Computed values

CdZn2O3 [Cmc2_1], neutral V_Zn, Zn-rich conditions by r²SCAN+rVV10 → defect formation energy 6.3 eV